Simulation summary

1. NaBr (100) (Fm-3m)/CsF (100) (Fm-3m) junction, fit 2: r2SCAN+rVV10 work of separation 0.208 J/m2, shortest interatomic distance across the interface 2.20 angstrom, interface dipole 0.705 eV
2. Al (111) (Fm-3m)/K2S (110) (Fm-3m) junction, fit 3: r2SCAN+rVV10 (remark: this method failed a lab check: work of separation) work of separation 0.687 J/m2
3. Yb (111) (Fm-3m)/Ti (0001) (P63/mmc) junction: r2SCAN+rVV10 work of separation 2.39 J/m2, shortest interatomic distance across the interface 2.91 angstrom, ΔΦ (Yb relative to Ti) -1.93 eV
4. AgTaF6 (102) (P42/mcm)/SiO2 (01-11) (P3221) junction: r2SCAN+rVV10 work of separation 0.590 J/m2, shortest interatomic distance across the interface 1.59 angstrom, interface dipole 0.197 eV
5. PrOCl (001) (P4/nmm)/Ca4Al6O13 (100) (I-43m) junction: r2SCAN+rVV10 work of separation 0.560 J/m2, shortest interatomic distance across the interface 2.38 angstrom, interface dipole 0.864 eV
6. Co (0001) (P63/mmc)/TiSb2 (101) (I4/mcm) junction: r2SCAN+rVV10 work of separation 2.67 J/m2, shortest interatomic distance across the interface 2.38 angstrom, ΔΦ (Co relative to TiSb2) 0.671 eV
7. NdNbO4 (22-1) (C2/c)/BaTe3 (100) (P-421m) junction: r2SCAN+rVV10 work of separation 0.916 J/m2, shortest interatomic distance across the interface 2.55 angstrom, interface dipole -0.849 eV
8. BP (110) (F-43m)/HfO2 (100) (P42/nmc) junction: r2SCAN+rVV10 work of separation 1.24 J/m2, shortest interatomic distance across the interface 1.42 angstrom, interface dipole 2.51 eV
9. HfC (100) (Fm-3m)/TiN (100) (Fm-3m) junction, fit 2: r2SCAN+rVV10 work of separation 1.17 J/m2, shortest interatomic distance across the interface 2.10 angstrom, ΔΦ (HfC relative to TiN) 1.34 eV
10. Ge (110) (Fd-3m)/BeTe (110) (F-43m) junction: r2SCAN+rVV10 work of separation 1.61 J/m2, shortest interatomic distance across the interface 2.24 angstrom, interface dipole 0.408 eV
11. Zr2InN (0001) (P63/mmc)/RbIO3 (11-20) (R3m) junction: r2SCAN+rVV10 (remark: this method failed a lab check: work of separation) work of separation 0.966 J/m2
12. Ag3Sn (001) (Pmmn)/WP2 (021) (Cmc21) junction: r2SCAN+rVV10 work of separation 1.36 J/m2, shortest interatomic distance across the interface 2.43 angstrom, ΔΦ (Ag3Sn relative to WP2) -0.847 eV
13. ZnF2 (110) (P42/mnm)/ZnO (10-10) (P63mc) junction: r2SCAN+rVV10 work of separation 1.18 J/m2, shortest interatomic distance across the interface 1.94 angstrom, interface dipole 1.31 eV
14. HfS3 (001) (P21/m)/Nb2O5 (100) (C2/c) junction: r2SCAN+rVV10 work of separation 0.359 J/m2, shortest interatomic distance across the interface 3.01 angstrom, interface dipole -0.620 eV
15. Si (100) (Fd-3m)/Bi2O3 (10-1) (P21/c) junction: r2SCAN+rVV10 work of separation 1.39 J/m2, shortest interatomic distance across the interface 1.64 angstrom, interface dipole 1.63 eV
16. I4/mcm Co2B(101) on Fm-3m Ag(111): r2SCAN+rVV10 work of separation 2.66 J/m2, shortest interatomic distance across the interface 2.32 angstrom, ΔΦ (Co2B relative to Ag) 0.0128 eV